Calculated properties

Compound & Method & Remark & Substitution energy (Si taken from solid Si, Al returned to solid Al) [eV] & Segregation energy (from the like site 4.4 Å deep, negative if this site is favored) [eV] \\
\hline
Si substituting for one Al atom in the top layer of Al/Ir-terminated IrAl(110) & BEEF-vdW on rescaled rev-vdW-DF2 geometries & the same calculation in rev-vdW-DF2 missed its lab check on pure metals & 0.43 & -0.56 \\